First-principles data

Ca2MgAu4Al3 (No. 115); DFT (r2SCAN); average Bader volume of Ca: 14.6 Å3; average Bader volume of Mg: 6.5 Å3; average Bader volume of Au: 35.2 Å3; average Bader volume of Al: 10.1 Å3
Ca2MgPd4As3 (No. 115); DFT (r2SCAN); EFG V_zz (Ca): 1.05 ×10²¹ V/m²; η of the EFG at Ca: 0.84; absolute value of eQV_zz/h at the calcium nucleus: 1.04 MHz; highest Ca NQR frequency: 0.206 MHz; EFG V_zz (Mg): -0.02 ×10²¹ V/m²
Sc4Ru5Al (P4/mmm); DFT (r2SCAN); elastic stiffness constant C11: 266 GPa; elastic stiffness constant C12: 105 GPa; elastic stiffness constant C13: 103 GPa; elastic stiffness constant C33: 283 GPa; elastic stiffness constant C44: 55.9 GPa; elastic stiffness constant C66: 55.4 GPa
NbSeI (No. 160); r2SCAN+rVV10; elastic stiffness constant C11: 85.1 GPa; elastic stiffness constant C12: 27.8 GPa; elastic stiffness constant C13: 23.7 GPa; elastic stiffness constant C33: 93.0 GPa; elastic stiffness constant C44: 25.9 GPa; elastic stiffness constant C14: 4.8 GPa
RbAgMg2F6 (No. 123); DFT (r2SCAN); electron occupation of the 4p subshell per rubidium atom: 6.0; band center ε_4p − E_VBM of occupied Rb states: -7.99 eV; electron occupation of the 4d subshell per silver atom: 10; band center ε_4d − E_VBM of occupied Ag states: -0.30 eV; electron occupation of the 2p subshell per fluorine atom: 5.8; band center ε_2p − E_VBM of occupied F states: -2.87 eV
Li3Ba2MgBi4 (No. 115); r2SCAN+rVV10; atomic volume: 28.5 A^3/atom
BaPdAgGe2 (I-4m2); DFT (r2SCAN); spectral width of the hyperbolic regime: 0.00 eV; ⟨ε_2^inter⟩ (800–2500 nm): 17
K3Y(BO3)2 (No. 164); r2SCAN shifted to the HSE06 gap; direct optical absorption onset E_onset at 1 μm⁻¹: 5.86 eV; computed absorption onset energy minus bandgap: 1.26 eV; direct optical absorption onset E_onset at 10 μm⁻¹: 7.22 eV; 589 nm absorption coefficient due to k-conserving transitions: 0.00 per μm; theoretical maximum power conversion efficiency of a 0.5 μm thick solar cell from direct absorption: 0.0 %
KPb2TiBr8 (No. 2); r2SCAN+U+rVV10; magnetic moment on the titanium atom: 0.88 Bohr magnetons
NaMoO(P2O7) (P212121); r2SCAN+U; absolute value of eQV_zz/h at the molybdenum nucleus: 0.415 MHz; highest Mo NQR frequency: 0.112 MHz
Ti5Cr (Cmmm); DFT (r2SCAN) (remark: metallic, and in good metals electrons carry most of the heat); Pugh ratio (K/G): 2.63; v_l: 5.78 km s⁻¹; S-wave velocity V_S: 2.90 km s⁻¹; average acoustic velocity: 3.25 km s⁻¹; Θ_D: 377 K; minimal lattice thermal conductivity (k_min): 0.97 W m⁻¹ K⁻¹
K5CuSb2 (No. 166); r2SCAN+rVV10; Pugh ratio (K/G): 3.09; v_l: 2.98 km s⁻¹; S-wave velocity V_S: 1.42 km s⁻¹; average acoustic velocity: 1.59 km s⁻¹; Θ_D: 145 K; minimal lattice thermal conductivity (k_min): 0.30 W m⁻¹ K⁻¹
NaPF6·H2O (No. 52); DFT (r2SCAN); energy above the hull (EAH): 7 meV/atom; cohesive energy: 4.00 eV atom⁻¹; mass density: 2.50 g/cm^3; vs measured: NaPF6(H2O) (phase not stated): density = 2.369 g/cm³ (292 K)
ScTiZnGa (No. 216); DFT (r2SCAN); average partial charge on scandium by Bader partitioning: 1.40 e; average partial charge on titanium by Bader partitioning: 0.98 e; average partial charge on zinc by Bader partitioning: -0.98 e; average partial charge on gallium by Bader partitioning: -1.40 e
Mg5AuZn4 (P4/mmm); DFT (r2SCAN); resistivity–mean free path product along the worst axis: 11.0 ×10⁻¹⁶ Ω m²
Ba2Au7As (P-4m2); DFT (r2SCAN); density of states at the Fermi level with spin-orbit coupling: 0.28 per eV per atom
Ni5GeSe2 (No. 139); hybrid DFT (HSE06); computed bandgap energy: 0.00 eV
Y2MgRu2 (No. 71); DFT (r2SCAN); resistivity–mean free path product along the worst axis: 23.2 ×10⁻¹⁶ Ω m²
AgAsF6 (silver hexafluoroarsenate(V)) (No. 163); DFT (r2SCAN); electron occupation of the 2p subshell per fluorine atom: 5.6; band center ε_2p − E_VBM of occupied F states: -4.31 eV
BaRuZn3 (No. 221); DFT (r2SCAN); free-carrier plasma energy without interband screening: 3.67 eV; energy of the lowest-lying plasmon: 11.96 eV; opaque-surface solar absorptance α_sol: 51 %; visible light transmission (VLT) through a 10 nm film: 50 %; ⟨ε_2^inter⟩ (800–2500 nm): 23
Y3Mg3IrPdCu (P-6); DFT (r2SCAN); N(E_F): 0.73 per eV per atom
Hf2MnCoIr2Al2 (No. 115); DFT (r2SCAN); electron occupation of the 5d subshell per hafnium atom: 3.2; occupied Hf 5d band center relative to the Fermi level: -3.19 eV; electron occupation of the 3d subshell per manganese atom: 5.6; occupied Mn 3d band center relative to the Fermi level: -3.22 eV; electron occupation of the 3d subshell per cobalt atom: 7.8; occupied Co 3d band center relative to the Fermi level: -2.28 eV
ScNb3In2C2 (No. 156); DFT (r2SCAN); real part of the relative permittivity at 633 nm: 7.5; ε_2 at 633 nm: 22
CuIn2GeO6 (No. 1); r2SCAN+U; average Bader volume of Cu: 9.3 Å3; average Bader volume of In: 11.9 Å3; average Bader volume of Ge: 6.3 Å3; average Bader volume of O: 12.0 Å3